First-principles data

r²SCAN run on GaZnMg (space group C2/m) finished: Re(ε) at 633 nm = -5.9, ε″(633 nm) = 39
r²SCAN run on Ti4PN3 (space group P63/mmc) finished: Re(ε) at 633 nm = -16, ε″(633 nm) = 15
r²SCAN run on ZnCu2Ti (space group Fm-3m) finished: Re(ε) at 633 nm = 1.4, ε″(633 nm) = 12
r²SCAN run on Nb2V3Mo6 (space group C2/m) finished: Re(ε) at 633 nm = -3.3, ε″(633 nm) = 29